DFT results

[HISS] monoclinic HfO2 (P21/c), N on O's site next to a vacancy of O, on the O site with 3 Hf neighbours at a mean 2.08 Å and the O site with 3 Hf neighbours at a mean 2.08 Å, net spin 1 μB at charge +2 and 0 μB at charge +1, in a metastable form at charge +1 (remark: one charge is never the lowest (negative U)): total mass-weighted distortion ΔQ (+2/+1) = 3.17 amu^½ Å, maximum ionic displacement between the +2 and +1 charge states = 0.14 Å